Computed values

Compound & Space group & Functional & Rb-site bond length averaged over the 6 nearest neighbours [Å] \\
\hline
RbC2N2Br & C2/m & DFT-PBEsol & 3.009 \\